Simulation summary

We ran HSE06@PBE on Sn8S3Se3Te2 (space group Pm) (-3% uniaxial strain along [100]) (remark: doubtful: the k-points may have missed a band edge, or a crossing of bands) and found that its calculated VBM–CBM gap is 0.76 eV.